Calculated properties

amorphous Al2O3 with 7.2×10¹⁴ OH/cm², reaction O-H* + MoO2Cl2 → O-MoO2Cl* + HCl at a full inhibitor layer of (dimethylamino)dimethyl(3,3,3-trifluoropropyl)silane (bound by SiMe2(C2H4CF3)(NMe2) + H* → SiC5H10F3* + C2H7N; 1.8 per nm²), less one molecule per cell,, surface cell area 1.11 nm², p = 10 Pa; transition-state theory on rev-vdW-DF2//r2SCAN+rVV10 (remark: not checked against measurements; one patch of a glass that a learned potential made; the slab has a lower form; with estimated vibrations); log10 of the net rate per site in s⁻¹, ignoring competing reactions (250 °C): 4.1; log10 of the net rate per site in s⁻¹, ignoring competing reactions (400 °C): 3.4; log10 of the net rate per site in s⁻¹, ignoring competing reactions (550 °C): 2.7
amorphous HfO2 with 6.7×10¹⁴ OH/cm², reaction Mo(PhEt)2 → Mo(PhEt)* + PhEt (Mo(PhEt)2 = bis(ethylbenzene)molybdenum), surface cell area 1.19 nm², p = 10 Pa; transition-state theory on optB88-vdW//r2SCAN+rVV10 (remark: r2SCAN+rVV10 missed its lab check on sticking probabilities; a lower path may exist; an approximate top, which may be no true saddle; crowded by its periodic images; its electronic state is in doubt; one patch of a glass that a learned potential made; the saddle covers only part of the step; with estimated vibrations); log10 of the net rate per site in s⁻¹, ignoring competing reactions (150 °C): -11.9; log10 of the net rate per site in s⁻¹, ignoring competing reactions (250 °C): -7.8; log10 of the net rate per site in s⁻¹, ignoring competing reactions (350 °C): -6.7; log10 of the net rate per site in s⁻¹, ignoring competing reactions (450 °C): -6.0
dehydrated surface of amorphous SiO2 bearing strained, exposed Si centers and 1.4 free OH groups per square nanometer, reaction O-H* + Hf(MeCp)2Me(OMe) → O-Hf(MeCp)2Me* + MeOH (Hf(MeCp)2Me(OMe) = methoxo(methyl)bis(methylcyclopentadienyl)hafnium), surface cell area 1.45 nm², p = 10 Pa; transition-state theory on HSE06-D3(BJ)//r2SCAN+rVV10 (remark: r2SCAN+rVV10 missed its lab check on sticking probabilities; one patch of a glass that a learned potential made; the slab has a lower form; with estimated vibrations); log10 of the net rate per site in s⁻¹, ignoring competing reactions (150 °C): -3.7; log10 of the net rate per site in s⁻¹, ignoring competing reactions (250 °C): -0.6; log10 of the net rate per site in s⁻¹, ignoring competing reactions (350 °C): 0.4; log10 of the net rate per site in s⁻¹, ignoring competing reactions (450 °C): -0.3
2×1 reconstruction of Si(100) with one NH2 and one H coadsorbed on each dimer and NH2 at the same end of every dimer in a row, reaction [C4H9S]* + HfCl4 → Cl* + [C4H9S]HfCl3 at a full inhibitor layer of butanethiol (bound by BuSH + NH2* → C4H9S* + NH3; 3.4 per nm²), surface cell area 1.18 nm², p = 10 Pa; transition-state theory on rev-vdW-DF2//r2SCAN+rVV10 (remark: not checked against measurements; an unconfirmed saddle; the separated products may be too high; with estimated vibrations); log10 of the net rate per site in s⁻¹, ignoring competing reactions (150 °C): -7.2; log10 of the net rate per site in s⁻¹, ignoring competing reactions (250 °C): -5.9; log10 of the net rate per site in s⁻¹, ignoring competing reactions (350 °C): -4.9
W(110) with a (2×1) overlayer of 0.5 ML O in threefold hollow sites, reaction Ru(EtCp)2 → C14H17Ru* + H* (by C-H scission, on the surface's metal atoms; Ru(EtCp)2 = bis(ethylcyclopentadienyl)ruthenium) at a full inhibitor layer of (dimethylamino)trimethylsilane (bound by SiMe3(NMe2) → SiC3H9* + C2H6N*; 1.2 per nm²), less one molecule per cell,, surface cell area 1.70 nm², p = 10 Pa; transition-state theory on r2SCAN+rVV10 (remark: not checked against measurements; assumes that the H is carried off; with estimated vibrations); log10 of the net rate per site in s⁻¹, ignoring competing reactions (150 °C): 4.1; log10 of the net rate per site in s⁻¹, ignoring competing reactions (250 °C): 3.5; log10 of the net rate per site in s⁻¹, ignoring competing reactions (350 °C): 2.9
wurtzite CoO(0001) with 5.7 bridging OH per nm² (a model of native cobalt oxide), reaction MoO2Cl2 → MoO2Cl* + Cl* at a full inhibitor layer of butylphosphonic acid (bound by BuPO3H2 → PC4H10O3* + H*; 2.8 per nm²), surface cell area 1.40 nm², p = 10 Pa; transition-state theory on HSE06-D3(BJ)//r2SCAN+rVV10 (remark: not checked against measurements; the product can fall back, so it assumes a further step that takes 1 s; with estimated vibrations); log10 of the net rate per site in s⁻¹, ignoring competing reactions (250 °C): -5.1; log10 of the net rate per site in s⁻¹, ignoring competing reactions (400 °C): -6.9; log10 of the net rate per site in s⁻¹, ignoring competing reactions (550 °C): -8.0
bare TiN(100) surface, reaction Mo(cht)(CO)3 → Mo(cht)(CO)2* + CO* (and then CO leaves to the gas; Mo(cht)(CO)3 = tricarbonyl(cycloheptatriene)molybdenum) at a full inhibitor layer of pyridine (bound by pyridine → C5H4N* + ½ H2; 4.5 per nm²), less one molecule per cell,, surface cell area 1.78 nm², p = 10 Pa; transition-state theory on optB88-vdW//r2SCAN+rVV10 (remark: not checked against measurements; a spectator ligand has slipped on or left its metal; an unconfirmed saddle; its electronic state is in doubt; with estimated vibrations); log10 of the net rate per site in s⁻¹, ignoring competing reactions (150 °C): -16.1; log10 of the net rate per site in s⁻¹, ignoring competing reactions (250 °C): -13.7; log10 of the net rate per site in s⁻¹, ignoring competing reactions (350 °C): -12.0
Cu2O(100) with 5.6 bridging OH per nm² (a model of copper's native oxide), carrying the product of O-H* + Ru(EtCp)(dmpd) → O-Ru(EtCp)* + Hdmpd, reaction Ru(EtCp)* + H2 → RuH(EtCp)* + H* (with that H on an atom that held the fragment), 1.43 nm² cell, gas at 10 Pa; transition-state theory on rev-vdW-DF2//r2SCAN+rVV10 (remark: not checked against measurements; the precursor's own reaction is doubtful; the product can fall back, so it assumes a further step that takes 1 s); log10 of the net rate per site in s⁻¹, ignoring competing reactions (150 °C): -11.5; log10 of the net rate per site in s⁻¹, ignoring competing reactions (250 °C): -11.2; log10 of the net rate per site in s⁻¹, ignoring competing reactions (350 °C): -11.1; log10 of the net rate per site in s⁻¹, ignoring competing reactions (450 °C): -11.0
Ru(0001) (clean surface), reaction [C8H18O3P]* + Ru(tmm)(CO)3 → [C8H18O3P]Ru(tmm)(CO)2* + CO (Ru(tmm)(CO)3 = tricarbonyl(trimethylenemethane)ruthenium) at a full inhibitor layer of octylphosphonic acid (bound by OctPO3H2 → PC8H18O3* + ½ H2; 5.7 per nm²), less one molecule per cell,, surface cell area 1.57 nm², p = 10 Pa; transition-state theory on optB88-vdW//r2SCAN+rVV10 (remark: not checked against measurements; from a constrained structure, not a true saddle; the final products' energy is unknown; the reference layer relaxed to a lower form; with estimated vibrations); log10 of the net rate per site in s⁻¹, ignoring competing reactions (150 °C): -48.0; log10 of the net rate per site in s⁻¹, ignoring competing reactions (250 °C): -39.1; log10 of the net rate per site in s⁻¹, ignoring competing reactions (350 °C): -33.0
Cu(111) (clean surface), reaction Hf(NMe2)4 → Hf(NMe2)3* + NMe2* (Hf(NMe2)4 = tetrakis(dimethylamido)hafnium) at a full inhibitor layer of octylphosphonic acid (bound by OctPO3H2 → PC8H18O3* + ½ H2; 5.4 per nm²), less one molecule per cell,, surface cell area 1.48 nm², p = 10 Pa; transition-state theory on optB88-vdW//r2SCAN+rVV10 (remark: not checked against measurements; a surface atom is drawn up, over an unknown barrier; from a constrained structure, not a true saddle; its electronic state is in doubt; the final products' energy is unknown; the inhibitors move aside, over an unknown barrier; the reference layer relaxed to a lower form; with estimated vibrations); log10 of the net rate per site in s⁻¹, ignoring competing reactions (150 °C): -53.8; log10 of the net rate per site in s⁻¹, ignoring competing reactions (250 °C): -44.5; log10 of the net rate per site in s⁻¹, ignoring competing reactions (350 °C): -38.2
hydroxylated h-La2O3(0001) with 10.0 OH nm⁻², reaction MoCl5 → MoCl4* + Cl* at a full inhibitor layer of butanethiol (bound by BuSH + OH* → C4H9S* + H2O; 5.8 per nm²), surface cell area 1.20 nm², p = 10 Pa; transition-state theory on HSE06-D3(BJ)//r2SCAN+rVV10 (remark: not checked against measurements; a structure isn't fully relaxed; a surface atom is drawn up, over an unknown barrier; from a constrained structure, not a true saddle; its electronic state is in doubt; the final products' energy is unknown; the slab has a lower form; the surface has many forms, and lower ones may exist; with estimated vibrations); log10 of the net rate per site in s⁻¹, ignoring competing reactions (250 °C): -32.6; log10 of the net rate per site in s⁻¹, ignoring competing reactions (400 °C): -25.7; log10 of the net rate per site in s⁻¹, ignoring competing reactions (550 °C): -21.3
hydroxylated (0001) face of hexagonal wurtzite ZnO with OH in bridging positions at 5.6 groups per nm², reaction [C4H9S]* + Hf(NMe2)4 → NMe2* + [C4H9S]Hf(NMe2)3 (Hf(NMe2)4 = tetrakis(dimethylamido)hafnium) at a full inhibitor layer of butanethiol (bound by BuSH + OH* → C4H9S* + H2O; 5.5 per nm²), surface cell area 1.44 nm², p = 10 Pa; transition-state theory on HSE06-D3(BJ)//r2SCAN+rVV10 (remark: not checked against measurements; from a constrained structure, not a true saddle; the final products' energy is unknown; the polar slab has an unscreened field; with estimated vibrations); log10 of the net rate per site in s⁻¹, ignoring competing reactions (150 °C): -83.2; log10 of the net rate per site in s⁻¹, ignoring competing reactions (250 °C): -68.8; log10 of the net rate per site in s⁻¹, ignoring competing reactions (350 °C): -58.9
Mo native oxide, modeled as a-MoO3 with 4.1 OH/nm², reaction BuPO3H2* → BuPO3H2 at a full inhibitor layer of butylphosphonic acid (bound by BuPO3H2 + OH* → PC4H10O3* + H2O; 3.4 per nm²), 1.46 nm² of surface per supercell; transition-state theory on HSE06-D3(BJ)//r2SCAN+rVV10 (remark: r2SCAN+rVV10 missed its lab check on layers' densities and losses; from a constrained structure, not a true saddle; one patch of a glass that a learned potential made; with estimated vibrations); log10 of the net rate per site in s⁻¹, ignoring competing reactions (150 °C): -4.1; log10 of the net rate per site in s⁻¹, ignoring competing reactions (250 °C): 0.7; log10 of the net rate per site in s⁻¹, ignoring competing reactions (350 °C): 3.7; log10 of the net rate per site in s⁻¹, ignoring competing reactions (450 °C): 5.3
uncovered cubic TaN(100) in a distorted form, reaction Hf(OiPr)4 → Hf(OiPr)3* + OiPr* (Hf(OiPr)4 = tetraisopropoxohafnium), surface cell area 1.54 nm², p = 10 Pa; transition-state theory on rev-vdW-DF2//r2SCAN+rVV10 (remark: this method missed its lab check on sticking probabilities; a structure isn't fully relaxed; its electronic state is in doubt; the ideal slab's distortion is peculiar to this cell; the product can fall back, so it assumes a further step that takes 1 s; with estimated vibrations); log10 of the net rate per site in s⁻¹, ignoring competing reactions (150 °C): -10.0; log10 of the net rate per site in s⁻¹, ignoring competing reactions (250 °C): -8.2; log10 of the net rate per site in s⁻¹, ignoring competing reactions (350 °C): -7.0; log10 of the net rate per site in s⁻¹, ignoring competing reactions (450 °C): -6.1
H-terminated Si0.5Ge0.5(100)-(2×1) (one H per dimer atom), reaction PH2(tBu) → PH(tBu)* + H* (PH2(tBu) = (tert-butyl)phosphine), surface cell area 1.22 nm², p = 10 Pa; transition-state theory on optB88-vdW//r2SCAN+rVV10 (remark: r2SCAN+rVV10 missed its lab check on sticking probabilities; one random arrangement of the alloy; the product can fall back, so it assumes a further step that takes 1 s); log10 of the net rate per site in s⁻¹, ignoring competing reactions (150 °C): -7.3; log10 of the net rate per site in s⁻¹, ignoring competing reactions (250 °C): -8.5; log10 of the net rate per site in s⁻¹, ignoring competing reactions (350 °C): -9.2; log10 of the net rate per site in s⁻¹, ignoring competing reactions (450 °C): -9.8
bare C54-TiSi2(001), reaction Hf(NMe2)4 → Hf(NMe2)3* + NMe2* (Hf(NMe2)4 = tetrakis(dimethylamido)hafnium) at a full inhibitor layer of ethanol (bound by EtOH → C2H5O* + H*; 5.1 per nm²), less one molecule per cell,, 1.57 nm² cell, gas at 10 Pa; transition-state theory on r2SCAN+rVV10 (remark: not checked against measurements; a lower path may exist; from a constrained structure, not a true saddle; the product can fall back, so it assumes a further step that takes 1 s; the slab has a lower form; with estimated vibrations); log10 of the net rate per site in s⁻¹, ignoring competing reactions (150 °C): -23.8; log10 of the net rate per site in s⁻¹, ignoring competing reactions (250 °C): -22.9; log10 of the net rate per site in s⁻¹, ignoring competing reactions (350 °C): -22.2